DFT results

With r²SCAN+rVV10, we obtain for the orthorhombic dicobalt silicide (100)/cubic ceria(111) interface a shortest distance across of 1.80 Å and an interface dipole of -0.37 eV.
With r²SCAN+rVV10, we obtain for P-4m2 HgCdTe2(001) [zincblende (100)] on I-42d ZnSnSb2(100) a shortest distance across of 2.71 Å.
Calculations on the cubic CoGa(111)/indium monoselenide (0001) [P-6m2] interface with r²SCAN+rVV10 yield a shortest distance across of 2.25 Å and an interface dipole of -0.06 eV.
With r²SCAN+rVV10, we obtain for the fcc aluminum(100)/monoclinic lanthanum disilicate (100) interface a shortest distance across of 1.79 Å and an interface dipole of 1.09 eV.